Crystal; Case; Theory; Remark; Result
bare TiN(100); "reaction MoO2Cl2 → MoO2Cl* + Cl* at a full inhibitor layer of 1,2-ethanedithiol (bound by ethanedithiol → C2H5S2* + ½ H2; 3.4 per nm²), 1.78 nm² cell, gas at 10 Pa"; transition-state theory on optB88-vdW//r²SCAN+rVV10; "not checked against measurements; from a constrained structure, not a true saddle; the inhibitors move aside, over an unknown barrier; the reference layer relaxed to a lower form; with estimated vibrations"; common logarithm of the forward reaction rate coefficient (per second, from the adsorbed state) at 400 °C 6.1
a-HfO₂ with 6.7 F/nm²; "reaction MoCl5 → MoCl4* + Cl* at a full inhibitor layer of (dimethylamino)trimethylsilane (bound by SiMe3(NMe2) + F* → C2H6N* + SiC3H9F; 2.5 per nm²), 1.19 nm² supercell"; optB88-vdW//r²SCAN+rVV10; "not checked against measurements; one patch of a glass that a learned potential made; the slab has a lower form"; "ETS relative to the separated reactants -0.18 eV; barrier height measured from the adsorbed state 0.89 eV; shift of the transition-state energy by the inhibitor, inhibited less uninhibited surface, each at its best site 1.31 eV"
amorphous SiO2 with 4.1 OH per nm²; "TiBr4 adsorbed on a full inhibitor layer of (dimethylamino)trimethylsilane (bound by SiMe3(NMe2) + H* → SiC3H9* + C2H7N; 2.8 per nm²), less one molecule per cell,, 1.45 nm² cell"; r²SCAN+rVV10; "one patch of a glass that a learned potential made; the slab has a lower form"; "minimum interatomic distance between Br of the adsorbed molecule and Si of the substrate surface 3.62 Å; vertical position of the precursor's Ti atom relative to the topmost non-hydrogen atom of the unperturbed layer, positive above 0.7 Å; net Bader charge of the adsorbed molecule 0.03 e"
bare W(110); "reaction [C4H9S]* + Hf(MeCp)2Me2 → Me* + [C4H9S]Hf(MeCp)2Me (Hf(MeCp)2Me2 = dimethylbis(methylcyclopentadienyl)hafnium) at a full inhibitor layer of butanethiol (bound by BuSH → C4H9S* + ½ H2; 6.1 per nm²), less one molecule per cell,, 1.48 nm² cell"; r²SCAN+rVV10; "not checked against measurements; from a constrained structure, not a true saddle; the reference layer relaxed to a lower form"; "ETS relative to the separated reactants 5.04 eV; barrier height measured from the adsorbed state 5.69 eV"